Computed values

Q: What does r²SCAN+rVV10 give for AsSiTe3 [No. 148] (absolute temperature 300 K)?
A: The cubic forces at classical thermal displacements percent of harmonic is 18, the four phonon percent of heat carrying phonons scattering is 10 and the tunnelling percent of conductivity is 10.

Task: estimate the r²SCAN result for InGa7O12 [P-1] (at 600 K).
Answer: cubic forces at classical thermal displacements percent of harmonic 21 and four phonon percent of heat carrying phonons scattering 7

Q: What does r²SCAN+rVV10 give for Bi2TeS2 [R3m] (at 300 K)?
A: The cubic forces at classical thermal displacements percent of harmonic is 19, the four phonon percent of heat carrying phonons scattering is 8 and the tunnelling percent of conductivity is 10.

Q: What does r²SCAN give for CrGeMn2S6 [No. 146] (absolute temperature 300 K)?
A: The cubic forces at classical thermal displacements percent of harmonic is 19, the four phonon percent of heat carrying phonons scattering is 5 and the tunnelling percent of conductivity is 9.

Q: What does r²SCAN+U give for MnGaTeO6 [C2/c] (at 300 K)?
A: The cubic forces at classical thermal displacements percent of harmonic is 13, the four phonon percent of heat carrying phonons scattering is 4 and the tunnelling percent of conductivity is 5.

Task: estimate the r²SCAN result for ordered ZnGeAs0.5P1.5 [No. 5] (absolute temperature 300 K).
Answer: cubic forces at classical thermal displacements percent of harmonic 16, four phonon percent of heat carrying phonons scattering 7 and tunnelling percent of conductivity 0.00

Q: What does r²SCAN+rVV10 give for AsP3 [No. 6] (absolute temperature 600 K)?
A: The cubic forces at classical thermal displacements percent of harmonic is 23, the four phonon percent of heat carrying phonons scattering is 11 and the tunnelling percent of conductivity is 4.

Q: What does r²SCAN give for CuLaO8W2 [No. 2] (absolute temperature 300 K)?
A: The cubic forces at classical thermal displacements percent of harmonic is 15, the four phonon percent of heat carrying phonons scattering is 15 and the tunnelling percent of conductivity is 18.

Q: What does r²SCAN+U give for TmVO3 [Pnma] (at 600 K)?
A: The cubic forces at classical thermal displacements percent of harmonic is 21, the four phonon percent of heat carrying phonons scattering is 13 and the tunnelling percent of conductivity is 21.

Q: What does r²SCAN+U give for NiO4ScZn [No. 15] (absolute temperature 600 K)?
A: The cubic forces at classical thermal displacements percent of harmonic is 24, the four phonon percent of heat carrying phonons scattering is 9 and the tunnelling percent of conductivity is 9.

Task: estimate the r²SCAN+U+rVV10 result for As2O9V3 [No. 100] (absolute temperature 300 K).
Answer: cubic forces at classical thermal displacements percent of harmonic 15, four phonon percent of heat carrying phonons scattering 6 and tunnelling percent of conductivity 6

Task: estimate the r²SCAN+U result for NiPO4 [Pnma] (at 600 K).
Answer: cubic forces at classical thermal displacements percent of harmonic 21, four phonon percent of heat carrying phonons scattering 10 and tunnelling percent of conductivity 14

Q: What does r²SCAN give for Ca2GaTaO6 [P21/c] (at 600 K)?
A: The cubic forces at classical thermal displacements percent of harmonic is 20, the four phonon percent of heat carrying phonons scattering is 11 and the tunnelling percent of conductivity is 28.

Task: estimate the r²SCAN result for CuPtWO6 [Pc] (at 300 K).
Answer: cubic forces at classical thermal displacements percent of harmonic 14, four phonon percent of heat carrying phonons scattering 6 and tunnelling percent of conductivity 4

Q: What does r²SCAN give for MgO2Sr [No. 62] (absolute temperature 600 K)?
A: The cubic forces at classical thermal displacements percent of harmonic is 23, the four phonon percent of heat carrying phonons scattering is 10 and the tunnelling percent of conductivity is 16.

Task: estimate the r²SCAN result for CuOP2Y2 [No. 12] (absolute temperature 300 K).
Answer: cubic forces at classical thermal displacements percent of harmonic 17, four phonon percent of heat carrying phonons scattering 9 and tunnelling percent of conductivity 6

Q: What does r²SCAN+U give for MgO4V2 [No. 88] (absolute temperature 300 K)?
A: The cubic forces at classical thermal displacements percent of harmonic is 16, the four phonon percent of heat carrying phonons scattering is 3 and the tunnelling percent of conductivity is 1.

Task: estimate the r²SCAN result for O6PdPtTe [No. 163] (absolute temperature 300 K).
Answer: cubic forces at classical thermal displacements percent of harmonic 13, four phonon percent of heat carrying phonons scattering 3 and tunnelling percent of conductivity 1

Q: What does r²SCAN give for PtSe [P42/mmc] (at 300 K)?
A: The cubic forces at classical thermal displacements percent of harmonic is 14, the four phonon percent of heat carrying phonons scattering is 9 and the tunnelling percent of conductivity is 0.00.

Q: What does r²SCAN give for Cr3Sn2Se8 [C2/m] (at 600 K)?
A: The cubic forces at classical thermal displacements percent of harmonic is 29, the four phonon percent of heat carrying phonons scattering is 14 and the tunnelling percent of conductivity is 14.

Q: What does r²SCAN+U give for spinel magnesium cobaltite (absolute temperature 600 K)?
A: The cubic forces at classical thermal displacements percent of harmonic is 18, the four phonon percent of heat carrying phonons scattering is 5 and the tunnelling percent of conductivity is 3.

Task: estimate the r²SCAN result for pyrochlore lutetium pyrogermanate (absolute temperature 300 K).
Answer: cubic forces at classical thermal displacements percent of harmonic 12, four phonon percent of heat carrying phonons scattering 13 and tunnelling percent of conductivity 15

Q: What does r²SCAN give for CaCrO4 [I41/amd] (at 600 K)?
A: The cubic forces at classical thermal displacements percent of harmonic is 20, the four phonon percent of heat carrying phonons scattering is 26 and the tunnelling percent of conductivity is 19.

Task: estimate the r²SCAN result for NaCuO2 (sodium cuprate(III)) [No. 12] (absolute temperature 300 K).
Answer: cubic forces at classical thermal displacements percent of harmonic 17, four phonon percent of heat carrying phonons scattering 15 and tunnelling percent of conductivity 1

Q: What does r²SCAN give for PtRuSb2Zr2 [No. 122] (absolute temperature 600 K)?
A: The cubic forces at classical thermal displacements percent of harmonic is 18, the four phonon percent of heat carrying phonons scattering is 8 and the tunnelling percent of conductivity is 5.

Task: estimate the r²SCAN result for ZnGeN2 (zinc germanium nitride) [No. 122] (absolute temperature 300 K).
Answer: cubic forces at classical thermal displacements percent of harmonic 14, four phonon percent of heat carrying phonons scattering 4 and tunnelling percent of conductivity 1

Q: What does r²SCAN give for GaTaO4 (gallium tantalate) [No. 12] (absolute temperature 600 K)?
A: The cubic forces at classical thermal displacements percent of harmonic is 19, the four phonon percent of heat carrying phonons scattering is 16 and the tunnelling percent of conductivity is 16.

Q: What does r²SCAN give for B4V3 [No. 71] (absolute temperature 600 K)?
A: The cubic forces at classical thermal displacements percent of harmonic is 16, the four phonon percent of heat carrying phonons scattering is 2 and the tunnelling percent of conductivity is 1.

Q: What does r²SCAN give for orthorhombic dysprosium aluminate (absolute temperature 300 K)?
A: The cubic forces at classical thermal displacements percent of harmonic is 12, the four phonon percent of heat carrying phonons scattering is 5 and the tunnelling percent of conductivity is 5.

Task: estimate the r²SCAN result for Ba3Hf2O9Ti [No. 164] (absolute temperature 300 K).
Answer: cubic forces at classical thermal displacements percent of harmonic 13, four phonon percent of heat carrying phonons scattering 9 and tunnelling percent of conductivity 9

Q: What does r²SCAN give for Li3SbO4 [P2/c] (at 300 K)?
A: The cubic forces at classical thermal displacements percent of harmonic is 15, the four phonon percent of heat carrying phonons scattering is 9 and the tunnelling percent of conductivity is 11.

Q: What does r²SCAN give for L12 Pt3Ag [Pm-3m] (at 600 K)?
A: The cubic forces at classical thermal displacements percent of harmonic is 22, the four phonon percent of heat carrying phonons scattering is 16 and the tunnelling percent of conductivity is 8.